Calculated properties

SiMe3Cl adsorbed on bare C54-TiSi2(001), coverage 0.64 per nm², reacted: split into SiC3H9 (on Si and Ti) and Cl (on Ti), 1 Si-Cl bond opened
functional: r2SCAN+rVV10
remark: not checked against measurements; the thin slab distorts; the surface is metastable, as it has a lower form; other products may be lower
E_ads for reactive adsorption from the gas phase (negative if exothermic): -1.80 eV

Mo(NH)Br4(a) + H(a) → Mo(NH)Br3(a) + HBr(a) step on a β-Mo2N(001) slab with both Mo and N in the terminating layer
functional: rev-vdW-DF2
remark: this method puts whole depositions too far uphill; the program warned about an electronic state
ΔE of reaction with adsorbates at infinite separation: 1.31 eV